Zr2NiOsSb2 (space group P-4m2), (110) surface, no spin
functional: r2SCAN
remark: may be polar
surface energy σ: 1.91 J m⁻²

Ta3Tc (space group P4/nmm), (104) surface
functional: r2SCAN
surface energy σ: 2.88 J m⁻²

Zr2MgN3 (space group I4/mmm)
functional: r2SCAN
formation enthalpy: -1.72 eV/atom

NbAlO4 (space group I4_1md)
functional: HSE06
formation enthalpy: -2.87 eV/atom